According to ωB97M-V//ωB97X-D3(BJ), the gas-phase dissociation SiHEt3 → SiEt3 + H (remark: not checked against measurements) has a dissociation energy at 0 K of 4.05 eV.